Computed values

PBEsol gives a (001)-oriented orthorhombic HfPdAu$_{2}$ surface (Pmmn) (10.0 Å film) an E$_{surf}$ of 1.5 J m⁻².
r2SCAN+SOC gives a (110)-oriented tetragonal Ti$_{2}$MoAu surface (P4/mmm) (9.1 Å film) an E$_{surf}$ of 2.0 J m⁻².
HSE06 gives the (110) surface of Fe2Ir (C2/m) (5.3 Å film) (remark: doubtful: it includes the strain energy of another functional's geometry) an E$_{surf}$ of 2.4 J m⁻².
HSE06 gives the (110) surface of Ru2PtNiAl4 (P4/mmm) (4.3 Å film) (remark: doubtful: it includes the strain energy of another functional's geometry) an E$_{surf}$ of 2.3 J m⁻².